Simulation summary

monoclinic Mg₃N₂O₈ in P2₁/c
functional: PBE
Debye temperature from elastic constants: 589.8 K

orthorhombic BiO₄Sb in Cmcm
functional: PBEsol
Debye temperature from elastic constants: 355.8 K

bcc Fe in Im3̄m
functional: rev-vdW-DF2
Debye temperature from elastic constants: 501.1 K
experiment: Debye temperature 467 K (bulk Fe, approximate value)

monoclinic Cl₅Li₂Na₃ in C2/m
functional: PBE
Debye temperature from elastic constants: 324.4 K

Mg3Al2O6 in R3m
functional: PBEsol
Debye temperature from elastic constants: 633.8 K

rhombohedral ClHNa₂ in R3̄m
functional: PBEsol
Debye temperature from elastic constants: 343.1 K

CuIr in P4/mmm
functional: PBEsol
Debye temperature from elastic constants: 319.1 K

MgScSe2I in I-4m2
functional: PBEsol
Debye temperature from elastic constants: 191.4 K

tetragonal C₂NbZr in P4/mmm
functional: PBEsol
Debye temperature from elastic constants: 757.3 K

rock-salt InP in Fm-3m
functional: SevenNet-l3i5 (machine-learned potential)
Debye temperature from elastic constants: 259.5 K
experiment: InP (F-43m): Debye temperature 420 K

monoclinic AlAs₂Ga₅P₄ in Cm
functional: PET-OMat-S+D3(BJ) (machine-learned potential)
Debye temperature from elastic constants: 393.5 K

trigonal Al₂GaO₆Sc in P3̄m1
functional: PBE
Debye temperature from elastic constants: 738.3 K

tetragonal B₂Te₅ in I4/m
functional: LDA
Debye temperature from elastic constants: 233.5 K

rhombohedral CdInO₄Sc in R3m
functional: LDA
Debye temperature from elastic constants: 357.1 K

cubic Co₂CrSi in Fm3̄m
functional: PBE
Debye temperature from elastic constants: 538.2 K

wurtzite SiGe in P63mc
functional: LDA
Debye temperature from elastic constants: 459.6 K

trigonal AlGaN₃Sc in P3m1
functional: PBEsol
Debye temperature from elastic constants: 807.2 K

tetragonal InN₂Ti in P4/mmm
functional: LDA
Debye temperature from elastic constants: 589.3 K

Pb3HfZr2O9 in P3m1
functional: PBEsol
Debye temperature from elastic constants: 355.7 K

tetragonal Pd₂Si in I4/mmm
functional: PBE
Debye temperature from elastic constants: 293.7 K
experiment: Pd2Si (P-62m): Debye temperature 337 K (calorimetric, low-temperature specific heat)

rhombohedral Be₃CdSSe₃ in R3m
functional: LDA
Debye temperature from elastic constants: 359.8 K

tetragonal C₂SiTa in P4̄m2
functional: PBE
Debye temperature from elastic constants: 406.5 K

fluorite-type AuGa₂
functional: PBEsol
Debye temperature from elastic constants: 179.1 K
experiment: Debye temperature 196 K (fluorite)

rock salt GeS
functional: rev-vdW-DF2
Debye temperature from elastic constants: 411.7 K